Computed values

formula & space group & method & remark & mixing enthalpy with respect to I-42m Li2SrGeS4 and I-42m Na2SrGeS4 [meV atom⁻¹] \\
\hline
tetragonal NaLiSrGeS4 & I-4 & DFT-r2SCAN & doubtful: the cell and its end members may not have kept one structure & -4.952 \\